rhombohedral RuGaCl6 (space group R-3, No. 148) was studied in r²SCAN-L, where its largest single-site spin moment (m_max) equals 0.769 Bohr magnetons.

Within WC, perovskite KNiF3 (space group Pm-3m) (+0.75% biaxial strain in the (001) plane) is found to have a largest single-site spin moment (m_max) of 1.552 Bohr magnetons. Experimentally, unstrained KNiF3 (perovskite, Pm-3m) has an ordered moment of 2.2 μB (for Ni).